DFT results

Task: estimate the transition-state theory on RPBE with r2SCAN+rVV10's prefactor result for a single adatom of Mn at a step of type A (square microfacet) on Ir(111) (remark: the same calculation in r2SCAN+rVV10 missed its lab check on barriers).
Answer: rate per path of hopping along the step's foot (25 °C) 1300 s⁻¹, rate per path of hopping along the step's foot (100 °C) 110000 s⁻¹, rate per path of hopping along the step's foot (250 °C) 1.7e+07 s⁻¹ and rate per path of hopping along the step's foot (400 °C) 2.9e+08 s⁻¹